compound; space group; functional; density of states within about 0.2 eV of the Fermi energy [states/eV per atom]
Sn₅Ge₂Si₃; Imm2; vdW-DF2; 0.155